At the ωB97M-V//ωB97X-D3(BJ) level, the gas-phase dissociative electron attachment e⁻ + SnHMe3 → SnHMe2⁻ + CH3 (remark: not checked against measurements) shows a 0 K thermochemical limit for the reaction of 1.36 eV.